DFT results

formula, space group, case, theory, result
ordered Si0.5Ge0.5, "F-43m, no. 216", "Si primary knock-on atom (PKA), 144-atom simulation box at 0 K, individual trajectory at recoil energy 11.9 eV, 4 bonded Ge neighbours, impulse along [-1 1 0.2] at 43° to the direction towards one of them, Si atom 3.9 Å forward along the recoil axis and 0.5 Å off it", r2SCAN molecular dynamics, distance of the primary knock-on atom (PKA) from its initial position at 36.31 fs 2.43 Å; distance of the primary knock-on atom (PKA) from its initial position at 55.95 fs 3.22 Å; distance of the primary knock-on atom (PKA) from its initial position at 83.05 fs 3.76 Å; distance of the primary knock-on atom (PKA) from its initial position at 122.8 fs 4.25 Å; distance of the primary knock-on atom (PKA) from its initial position at 187.38 fs 5.02 Å; distance of the primary knock-on atom (PKA) from its initial position at 276.81 fs 4.90 Å
MgO, "Fm-3m, no. 225", "O primary knock-on atom (PKA), struck atom bonded to 6 Mg, 35.7 eV transferred, single event, 184 atoms per cell, 0 K, initial momentum along [-0.38 0.53 1], 33° off the direction to a bonded atom, Mg lying 1.8 Å downrange at a lateral offset of 1.1 Å", r2SCAN molecular dynamics, distance of the primary knock-on atom (PKA) from its initial position at 28.38 fs 2.89 Å; distance of the primary knock-on atom (PKA) from its initial position at 42.57 fs 3.18 Å; distance of the primary knock-on atom (PKA) from its initial position at 62.66 fs 3.37 Å; distance of the primary knock-on atom (PKA) from its initial position at 93.98 fs 2.94 Å; distance of the primary knock-on atom (PKA) from its initial position at 140.87 fs 2.84 Å; distance of the primary knock-on atom (PKA) from its initial position at 209.51 fs 2.95 Å
Si3N4, -, "N primary knock-on atom (PKA), β-Si3N4, 182-atom supercell, T = 0 K, single 56.3 eV recoil event, site not on a 3-fold axis, coordinated by 3 Si, initial velocity along [-0.03 -0.1 0.13 1], 60° from the vector to a bonded atom, Si lying 3.4 Å along and 0.3 Å off the recoil line", r2SCAN molecular dynamics, distance of the primary knock-on atom (PKA) from its initial position at 26.09 fs 2.10 Å; distance of the primary knock-on atom (PKA) from its initial position at 38.86 fs 2.58 Å; distance of the primary knock-on atom (PKA) from its initial position at 58.11 fs 3.16 Å; distance of the primary knock-on atom (PKA) from its initial position at 88.94 fs 3.27 Å; distance of the primary knock-on atom (PKA) from its initial position at 130.76 fs 3.02 Å; distance of the primary knock-on atom (PKA) from its initial position at 195.1 fs 3.24 Å
SiO2, -, "Si primary knock-on atom (PKA), α-quartz structure, bonded to 4 O, 180-atom cell at 0 K, kicked about 3° off the line of one of its bonds, away from that neighbour, 66° from pointing at a bonded neighbour, 68° from the c axis, on a line that passes 1.4 Å from the Si atom 4.7 Å ahead, one trajectory after a recoil of 39.1 eV", r2SCAN molecular dynamics, distance of the primary knock-on atom (PKA) from its initial position at 37.21 fs 4.04 Å; distance of the primary knock-on atom (PKA) from its initial position at 55.77 fs 4.61 Å; distance of the primary knock-on atom (PKA) from its initial position at 81.69 fs 5.11 Å; distance of the primary knock-on atom (PKA) from its initial position at 123.84 fs 5.11 Å; distance of the primary knock-on atom (PKA) from its initial position at 186.12 fs 4.48 Å; distance of the primary knock-on atom (PKA) from its initial position at 276.51 fs 3.60 Å
SiC, "P6_3mc, no. 186", "C primary knock-on atom (PKA), 4H polytype, PKA on one of the inequivalent sites with 4 Si nearest neighbors, 192-atom supercell at 0 K, recoil along [-0.03 -0.97 1 0.8], 57° from the direction to a bonded neighbor, impact parameter 1.6 Å with the Si atom 4.1 Å ahead, single trajectory at a PKA energy of 22.6 eV", r2SCAN molecular dynamics, distance of the primary knock-on atom (PKA) from its initial position at 272.11 fs 3.80 Å; distance of the primary knock-on atom (PKA) from its initial position at 407.2 fs 3.68 Å
Si2N2O, -, "N primary knock-on atom (PKA), single 17.2 eV recoil event, 200-atom sinoite supercell with a > b > c at 0 K, struck atom 3-fold coordinated by Si, momentum along [0.34 0.45 -1], at 51° to the direction of a bonded atom, initial line of flight passing 1.3 Å from the Si atom 1.1 Å ahead", r2SCAN molecular dynamics, distance of the primary knock-on atom (PKA) from its initial position at 2.92 fs 0.44 Å; distance of the primary knock-on atom (PKA) from its initial position at 3.66 fs 0.54 Å; distance of the primary knock-on atom (PKA) from its initial position at 5.16 fs 0.75 Å; distance of the primary knock-on atom (PKA) from its initial position at 7.58 fs 1.04 Å; distance of the primary knock-on atom (PKA) from its initial position at 12.23 fs 1.50 Å; distance of the primary knock-on atom (PKA) from its initial position at 18.07 fs 1.90 Å
C, "Fd-3m, no. 227", "C primary knock-on atom (PKA), struck atom bonded to 4 C, 56.3 eV transferred, single event, 184 atoms per cell, 0 K, initial momentum along [-1 -0.48 0.9], 16° off the direction to a bonded atom, C lying 1.5 Å downrange at a lateral offset of 0.4 Å", r2SCAN molecular dynamics, distance of the primary knock-on atom (PKA) from its initial position at 2.25 fs 0.64 Å; distance of the primary knock-on atom (PKA) from its initial position at 3.45 fs 0.89 Å; distance of the primary knock-on atom (PKA) from its initial position at 4.99 fs 1.07 Å; distance of the primary knock-on atom (PKA) from its initial position at 7.17 fs 1.28 Å; distance of the primary knock-on atom (PKA) from its initial position at 10.65 fs 1.55 Å; distance of the primary knock-on atom (PKA) from its initial position at 16.53 fs 1.82 Å
Al2O3, -, "Al primary knock-on atom (PKA), corundum phase, 190 atoms, 0 K, one run, recoil atom 6-fold coordinated by O, initial kinetic energy 29.7 eV, directed ≈3° from antiparallel to the vector to one coordinating atom, 14° from the vector to another and 61° from the c direction, along a line passing 0.5 Å from the O atom 1.9 Å in front", r2SCAN molecular dynamics, distance of the primary knock-on atom (PKA) from its initial position at 3.92 fs 0.56 Å; distance of the primary knock-on atom (PKA) from its initial position at 4.76 fs 0.67 Å; distance of the primary knock-on atom (PKA) from its initial position at 7.77 fs 0.98 Å; distance of the primary knock-on atom (PKA) from its initial position at 10.79 fs 1.15 Å; distance of the primary knock-on atom (PKA) from its initial position at 16.36 fs 1.36 Å; distance of the primary knock-on atom (PKA) from its initial position at 25.21 fs 1.62 Å
MoS2, -, "recoiling S atom, 2H polytype, bonded to 3 Mo, 150-atom cell at 0 K, at r2SCAN+rVV10's lattice, kicked about 3° off [000-1], 128° from pointing at a bonded neighbour, on a line that passes 0.2 Å from the Mo atom 4.7 Å ahead, one trajectory after a recoil of 8.29 eV", r2SCAN molecular dynamics, distance of the primary knock-on atom (PKA) from its initial position at 4.52 fs 0.32 Å; distance of the primary knock-on atom (PKA) from its initial position at 6.17 fs 0.43 Å; distance of the primary knock-on atom (PKA) from its initial position at 7.87 fs 0.54 Å; distance of the primary knock-on atom (PKA) from its initial position at 11.47 fs 0.76 Å; distance of the primary knock-on atom (PKA) from its initial position at 17.52 fs 1.09 Å; distance of the primary knock-on atom (PKA) from its initial position at 27.79 fs 1.52 Å
Si, "Fd-3m, no. 227", "Si primary knock-on atom (PKA), struck atom bonded to 4 Si, 20.6 eV transferred, single event, 144 atoms per cell, 0 K, initial momentum along [-0.17 -0.23 1], 39° off the direction to a bonded atom, Si lying 1.8 Å downrange at a lateral offset of 1.5 Å", r2SCAN molecular dynamics, distance of the primary knock-on atom (PKA) from its initial position at 37.35 fs 3.28 Å; distance of the primary knock-on atom (PKA) from its initial position at 56.64 fs 3.89 Å; distance of the primary knock-on atom (PKA) from its initial position at 84.35 fs 4.00 Å